Calculated properties

We ran rev-vdW-DF2 on monoclinic WMo3O12 (#8) and found that its cell volume per atom is 12.7 Å³ per atom.